First-principles data

Q: What does r2SCAN+rVV10 give for AlN:Zn,Si (16.7 and 16.7 cat%, respectively), layered hexagonal structure with the layers fixed flat (epitaxially strained to the (0001) plane of the wurtzite phase at +2% biaxial strain, single Al₃₂Zn₈Si₈N₄₈ SQS) (remark: not checked against measurements)?
A: The ΔE relative to the wurtzite film is 382.0 meV per formula unit.

Q: What does r2SCAN+rVV10 with HSE06 band edges give for a rhodium dopant on a gallium site in ordered Ga₀.₅Al₀.₅Sb in P-4m2 (ordered alloy, at the chemical-potential limit that minimizes the defect formation energy, μ_Rh = -1.83 eV and μ_Ga = -0.41 eV referenced to the elements) (remark: a lower state may be missing; not checked against measurements)?
A: The defect formation energy at the valence band maximum (q = +1) is 2.74 eV, the defect formation energy at the valence band maximum (q = 0) is 3.11 eV and the formation energy for EF in the middle of the band gap is 3.11 eV.